Within PBEsol+DMFT, the (0001) surface of Mn (P63/mmc) (9.9 Å film) is found to have a largest lasting moment of a d shell in the paramagnet of 0.777 μB, a largest instantaneous moment of a d shell of 2.307 μB and a mass enhancement of the quasiparticles of 1.712.